Simulation summary

Crystal; Symmetry; Case; Functional; Remark; Result
LiFe2ZnAs2; Pmma; -; vdW-DF; -; D(E) averaged from about 0.4 eV below to about 0.4 eV above E_F 0.572 states/eV per atom
312 MAX phase Ti3C2Ge; -; Zr replacing Ti (6-fold site), 1 out of 24; PBE; -; D(E) averaged from about 0.4 eV below to about 0.4 eV above E_F 0.299 states/eV per atom
TaNbN; P4/nmm; neutral native N interstitial, 24-atom supercell; r2SCAN+SOC; -; D(E) averaged from about 0.4 eV below to about 0.4 eV above E_F 0.437 states/eV per atom
CoNiSi; F-43m; -; PBEsol; doubtful; "D(E) averaged from about 0.4 eV below to about 0.4 eV above E_F 1.277 states/eV per atom; electron spin polarization in an energy window around E_F -56.81 %"
ZrTi2N3; I4/mmm; Mo replacing Ti, 1 out of 10; r2SCAN+SOC; -; D(E) averaged from about 0.4 eV below to about 0.4 eV above E_F 0.380 states/eV per atom
SrPd2Ge2; I4/mmm; -; LAK; -; D(E) averaged from about 0.4 eV below to about 0.4 eV above E_F 0.515 states/eV per atom
NbSnS4; P-3m1; Sb replacing S (next to 3 Nb), dopant: Sb, 25%; LDA; -; D(E) averaged from about 0.4 eV below to about 0.4 eV above E_F 0.364 states/eV per atom
Ge3Sn5; Cm; -; PBE; -; D(E) averaged from about 0.4 eV below to about 0.4 eV above E_F 0.107 states/eV per atom
Al2Cu; P-3m1; Li replacing Cu, in-plane biaxial strain of +2%, (0001) orientation (pseudocubic {111}), 1-in-9 substitution; PBE+rVV10L; -; D(E) averaged from about 0.4 eV below to about 0.4 eV above E_F 0.310 states/eV per atom
TiCo2NiSi5; Imm2; neutral Si vacancy (next to 3 Co, 1 Ni and 6 Si), 36-atom supercell; r2SCAN+rVV10; -; D(E) averaged from about 0.4 eV below to about 0.4 eV above E_F 0.393 states/eV per atom
Ta4Nb2AsPC4; Cm; -; LDA; -; D(E) averaged from about 0.4 eV below to about 0.4 eV above E_F 0.515 states/eV per atom
YRh2; Fd-3m; neutral Rh vacancy, 24-atom cell; PBE; -; D(E) averaged from about 0.4 eV below to about 0.4 eV above E_F 0.731 states/eV per atom
CuAlSnO4; Imma; -; PBE; doubtful; "D(E) averaged from about 0.4 eV below to about 0.4 eV above E_F 0.236 states/eV per atom; electron spin polarization in an energy window around E_F -39.98 %"
Hf2Ti2CN3; R-3m; -; PBEsol; -; D(E) averaged from about 0.4 eV below to about 0.4 eV above E_F 0.314 states/eV per atom
rock-salt VC; Fm-3m; -; r2SCAN; -; D(E) averaged from about 0.4 eV below to about 0.4 eV above E_F 0.532 states/eV per atom
CaAl2Si2; P-3m1; In substituting for Si, 1 in 12; PBEsol; -; D(E) averaged from about 0.4 eV below to about 0.4 eV above E_F 0.209 states/eV per atom